Calculated properties

compound  space group  system  theory  remark  Seebeck coefficient at 600 K (doping 1e+18 per cm³) [μV/K]  Seebeck coefficient at 600 K (doping 1e+19 per cm³) [μV/K]  Seebeck coefficient at 600 K (doping 1e+20 per cm³) [μV/K]  Seebeck coefficient at 600 K (doping 1e+21 per cm³) [μV/K]
Na2HPO4·H2O  P-1  mobile holes (h⁺)  r²SCAN with spin–orbit coupling  The holes are so heavy that they may hop rather than move in bands, which the calculation assumes  842  643  445  244
Sr2AuSb  Fm-3m  electrons as charge carriers  r²SCAN with spin–orbit coupling  The undoped crystal's own electrons and holes change the coefficient by 10 μV/K or more up to 10¹⁸ per cm³ at 600 K and up to 10¹⁹ at 900 K, and the second set's often at heavier doping and lower temperature too. Those values hang on the gap, and on giving electrons and holes the same relaxation time. r2SCAN usually makes a gap too narrow. HSE06 gives these bands a gap of 0.70 eV  -626  -454  -274  -128
ZnTi(SO4)3  R3c  electrons as charge carriers  r²SCAN with spin–orbit coupling  The electrons are so heavy that they may hop rather than move in bands, which the calculation assumes  -780  -582  -383  -183
ordered GeTe0.5Se0.5  Pm  electrons as charge carriers  r²SCAN with spin–orbit coupling  The undoped crystal's own electrons and holes change the coefficient by 10 μV/K or more up to 10¹⁸ per cm³ at 300 K, up to 10¹⁹ at 600 K and up to 10²⁰ at 900 K, and the second set's often at heavier doping and lower temperature too. Those values, of which some even have their sign reversed, hang on the gap, and on giving electrons and holes the same relaxation time. r2SCAN usually makes a gap too narrow. HSE06 gives these bands a gap of 0.11 eV  26  -94  -140  -71
CaTiTeO6  P312  electrons as charge carriers  r²SCAN with spin–orbit coupling  -  -603  -406  -217  -72
Hg5Te4Se  R3m  holes  r²SCAN with spin–orbit coupling  The undoped crystal's own electrons and holes change the coefficient by 10 μV/K or more up to 10¹⁹ per cm³ at 300 K, up to 10²⁰ at 600 K and up to 10²⁰ at 900 K, and the second set's often at heavier doping and lower temperature too. Those values, of which some even have their sign reversed, hang on the overlap, and on giving electrons and holes the same relaxation time. r2SCAN can close a real gap. HSE06 gives these bands a gap of 0.01 eV  -19  18  125  49
ZrSn2O6  P-31m  holes  r²SCAN with spin–orbit coupling  -  837  638  440  244
Sn2P2Se6  P21/c  electrons as charge carriers  r²SCAN with spin–orbit coupling  -  -591  -393  -196  -48